Computed values

Q: What does HSEsol give for Tl8C4Te2SeS [R3m, no. 160] (remark: doubtful: it includes the strain energy of another functional's geometry)?
A: The mixing energy relative to Tl4C2TeSe and Tl4C2TeS in the R3m structure is 2.039 meV atom⁻¹.